First-principles data

bare W(110) versus amorphous Si3N4 with 4.3 NH2 and 4.3 NH per nm², initial uptake of bis(cyclopentadienyl)dimethylhafnium after the inhibitor acetic acid (100 Pa; a layer with a one-molecule gap in each cell wherever it stays), under 10 Pa of precursor by transition-state theory on r2SCAN+rVV10 (no better than guessing on published processes) (remark: this method missed its lab check on sticking probabilities; first steps on ideal surfaces, not a film's selectivity; one patch of a glass that a learned potential made; the slab has a lower form; this approach missed its lab check on selectivity; uptake on Si3N4 may be too low; uptake on W(110) may be too low) -> log10 of the ratio of the uptake rate on W(110) to that on Si3N4 at 150 °C -29.8, log10 of the ratio of the uptake rate on W(110) to that on Si3N4 at 250 °C -24.2, log10 of the ratio of the uptake rate on W(110) to that on Si3N4 at 350 °C -20.4